Simulation summary

According to DFT-PBEsol, the (100) facet of SrYCoO4 in No. 107 (5.5 Å film) has a mean distance to the closest neighbouring atom of 2.021 Å, a film thickness t from the outermost nuclear positions of 4.018 Å and a minimum distance between any two atoms of 1.851 Å. At the PET-OMat-S+D3(BJ) (machine-learned potential) level, substitutional lanthanum on the calcium site (8-fold site) in Ca2SrMgSi2 in No. 14 (1 in 8) shows a substitutional energy of -0.14 eV. According to PBE+D3(BJ), a sheet of Bi2Sb2Se3Te3 in C2/m (2 layers) has an ionization energy of 5.01 eV. According to DFT-PBE, a two-dimensional (2D) nanosheet of B2CSe in No. 160 (3 layers) (remark: doubtful: the gap is so narrow that the bands may be inverted) has a hole eff. mass (directional harmonic avg.) of 0.252 m_0. According to MACE-MPA-0 (machine-learned potential), P substituting for Te in a sheet of Hf3S2Se2Te2 (1 in 6) has a substitutional energy of 0.57 eV. At the DFT-HSE06 level, the (11-20) surface of MgCd2Te3 in P3m1 (9.3 Å film) shows an EA of 3.54 eV. According to PBE0@PBE, a sheet of 1T-HfSe2 in P-3m1 (1 layer) has an ionization energy of 6.27 eV. At the DFT-PBE level, the (0001) facet of Mn3Ir in No. 194 (8.0 Å film) (remark: doubtful: it includes the strain energy of another functional's geometry) shows a surface energy γ of 2.61 J/m^2. According to r²SCAN+SOC, TiWC2 in No. 166 (remark: doubtful: it includes the strain energy of another functional's geometry) has an enthalpy of formation of -0.53 eV atom⁻¹. At the DFT-PBEsol level, the (001) facet of B1 rubidium chloride (6.5 Å film) shows a computed minimum direct band gap of 4.807 eV. As measured, bulk RbCl (Fm-3m) has a band gap of 8.3 eV. At the DFT-PBE level, the (10-10) facet of hafnium indium carbide MAX phase (14.4 Å film) shows a work function Φ of 3.67 eV. At the DFT-PBEsol level, the (111) facet of NaTl-type LiZn in No. 227 (3.5 Å film) (remark: doubtful) shows a density of states N(E) averaged over approximately EF ± 0.2 eV of 0.575 states/eV per atom.